{"compound": "ordered Mg0.75Cd0.25Te", "space_group": "No. 215", "system": "interstitial sodium atom (Na_i), ordered structure, atoms exchanged with the bulk elements", "method": "r2SCAN+rVV10 with HSE06 band edges", "remark": "a lower state may be missing; not checked against measurements", "defect formation energy at mid-gap [eV]": -0.69, "favored charge state for the Fermi level at the gap center [e]": 1}
{"compound": "Al4Sb3As", "space_group": "P-43m", "system": "Te on Sb's site, an ordered alloy, with the pure elements as reservoirs", "method": "r2SCAN+rVV10 with HSE06 band edges", "remark": "not checked against measurements", "defect formation energy at mid-gap [eV]": -0.28, "favored charge state for the Fermi level at the gap center [e]": 1}
{"compound": "ordered Mg0.5Zn0.5Se", "space_group": "No. 115", "system": "selenium-site fluorine (F_Se), ordered structure, atoms exchanged with the bulk elements", "method": "rev-vdW-DF2 with HSE06 band edges", "remark": "not checked against measurements", "defect formation energy at mid-gap [eV]": -2.46, "favored charge state for the Fermi level at the gap center [e]": 1}
{"compound": "ZrSiO4 (zirconium silicate)", "space_group": "No. 141", "system": "silicon-site potassium (K_Si), using elemental reference phases for the atomic chemical potentials", "method": "rev-vdW-DF2 with HSE06 band edges", "remark": "not converged with the cell's size; not checked against measurements", "defect formation energy at mid-gap [eV]": 10.32, "favored charge state for the Fermi level at the gap center [e]": -3}
{"compound": "luzonite Ga0.75Al0.25As", "space_group": "No. 215", "system": "interstitial sodium atom (Na_i), ordered structure, atoms exchanged with the bulk elements", "method": "HSE", "remark": "a lower state may be missing; not checked against measurements", "defect formation energy at mid-gap [eV]": 0.84, "favored charge state for the Fermi level at the gap center [e]": 1, "E_form at the VBM (q = +1) [eV]": 0.01}
{"compound": "ordered In0.25Al0.75P", "space_group": "No. 215", "system": "interstitial silver atom (Ag_i), ordered structure, atoms exchanged with the bulk elements", "method": "HSE", "remark": "a lower state may be missing; not checked against measurements", "defect formation energy at mid-gap [eV]": 1.77, "favored charge state for the Fermi level at the gap center [e]": 1, "E_form at the VBM (q = +1) [eV]": 0.57}